compound; system; theory; remark; charge transition level ε(+1/0) relative to the VBM at -2% biaxial strain in the (001) plane, most favorable defect orientation [eV]; charge transition level ε(+1/0) relative to the VBM at +2% biaxial strain in the (001) plane, most favorable defect orientation [eV]; (+1/0) charge transition level above the VBM at -1% strain under uniaxial stress along [110], most favorable defect orientation [eV]
c-silicon; substitutional Ni, lowest-energy configuration for each charge state; HSE06; "the spin is unsure; a charge isn't stable at this strain"; -0.178; -0.097; -0.011